Formula; System; Method; Remark; Result
bare TiN(100) surface; "tris(cyclopentadienyl)lanthanum adsorbed on a full inhibitor layer of aniline (bound by aniline → C6H6N* + ½ H2; 4.5 per nm²), 1.78 nm² of surface per supercell"; optB88-vdW//r2SCAN+rVV10; "not checked against measurements; its electronic state is in doubt"; adsorption energy for molecular (undissociated) adsorption, negative if favourable -0.99 eV
bare ruthenium(0001); "reaction Ru(tmm)(CO)3 → Ru(tmm)(CO)3* (between the inhibitors; Ru(tmm)(CO)3 = tricarbonyl(trimethylenemethane)ruthenium) at a full inhibitor layer of FC6H4NH2 (bound by FC6H4NH2 → C6H5NF* + ½ H2; 2.5 per nm²), less one molecule per cell,, at a gas pressure of 10 Pa, in a 1.57 nm² simulation cell"; transition-state theory on r2SCAN+rVV10; "not checked against measurements; from a constrained structure, not a true saddle; the top may be a constrained point on the way into the layer; with estimated vibrations"; "log10 of the attempt frequency for reaction from the adsorbed state in s⁻¹ at 250 °C 12.7; log10 of the rate constant from the adsorbed state in s⁻¹ at 250 °C 7.8"
amorphous HfO2 with 6.7 OH per nm²; reaction O-H* + Mo(NtBu)2(NMe2)2 → O-Mo(NtBu)2(NMe2)* + HNMe2 (Mo(NtBu)2(NMe2)2 = bis(tert-butylimido)bis(dimethylamido)molybdenum), 2.39 nm² cell, gas at 10 Pa; transition-state theory on optB88-vdW//r2SCAN+rVV10; "r2SCAN+rVV10 missed its lab check on sticking probabilities; one patch of a glass that a learned potential made"; "Arrhenius activation energy of the surface reaction starting from the adsorbed state at 250 °C 0.15 eV; log10 of the rate constant from the adsorbed state in s⁻¹ at 250 °C 11.9; log10(k_rev/s⁻¹) at 250 °C 6.2; log10 of the reaction probability per surface collision at 250 °C 0.0"
bare W(110); "reaction [C4H9S]* + SiH2I2 → I* + [C4H9S]SiH2I* at a full inhibitor layer of butanethiol (bound by BuSH → C4H9S* + ½ H2; 6.1 per nm²), less one molecule per cell,, 1.48 nm² cell, gas at 10 Pa"; transition-state theory on optB88-vdW//r2SCAN+rVV10; "not checked against measurements; a product has no bond to the surface, and might desorb; from a constrained structure, not a true saddle; other bonds change too; the reference layer relaxed to a lower form; the top may be a constrained point on the way into the layer; with estimated vibrations"; log10(k_rev/s⁻¹) at 400 °C -2.3
α-cristobalite SiO2(101) with 4.9 single silanols per nm²; "MoCl5 adsorbed on a full inhibitor layer of (dimethylamino)trimethylsilane (bound by SiMe3(NMe2) + H* → SiC3H9* + C2H7N; 2.5 per nm²), 1.63 nm² cell"; optB88-vdW//r2SCAN+rVV10; not checked against measurements; adsorption energy for molecular (undissociated) adsorption, negative if favourable -0.63 eV
bare copper(111); "bis(ethylcyclopentadienyl)ruthenium adsorbed on a full inhibitor layer of butyl(dimethylamino)dimethylsilane (bound by SiMe2(nBu)(NMe2) → SiC8H20N* + ½ H2; 1.3 per nm²), less one molecule per cell,, 1.48 nm² of surface per supercell"; transition-state theory on r2SCAN+rVV10; "not checked against measurements; with estimated vibrations"; "Arrhenius activation energy for molecular desorption (250 °C) 1.01 eV; log₁₀ of the Arrhenius prefactor for desorption of the intact molecule, in s⁻¹, at 250 °C 18.2; log10 of the molecular desorption rate constant in s⁻¹ at 150 °C 6.2; log10 of the molecular desorption rate constant in s⁻¹ at 250 °C 8.6; log10 of the molecular desorption rate constant in s⁻¹ at 350 °C 10.1"